Calculated properties

[DFT (PBEsol)] In6P5Sb [No. 156]: ΔHf = -0.1 eV/atom
[r2SCAN meta-GGA] Ga4As3Bi [No. 38]: ΔHf = -0.3 eV/atom
[DFT (PBEsol)] Y6Ag3AuIn2 [No. 107]: ΔHf = -0.5 eV/atom
[r2SCAN meta-GGA] CuHg2GaTeS3 [Cm]: ΔHf = -0.4 eV/atom
[mBEEF] ordered Mg0.25Cd0.25Zn0.5Te [No. 111]: ΔHf = -0.6 eV/atom
[r2SCAN+rVV10] Cu2FeCl4 [No. 121]: ΔHf = -0.8 eV/atom
[r2SCAN meta-GGA] SrPt2Al [R-3m]: ΔHf = -1.0 eV/atom
[DFT (PBEsol)] Ga2B3P5 [No. 44]: ΔHf = -0.3 eV/atom
[optB86b-vdW] SnPt2S2Se4 [C2] (remark: doubtful: it includes the strain energy of another functional's geometry): ΔHf = -0.4 eV/atom
[SCAN+rVV10] CdHg2SeTe2 [P3m1]: ΔHf = -0.2 eV/atom
[DFT (PBEsol)] CrC2 [No. 191] (remark: not the ground state): ΔHf = 0.9 eV/atom
[MACE-MPA-0 (machine-learned potential)] Au6As2O6SeS [No. 146]: ΔHf = -0.4 eV/atom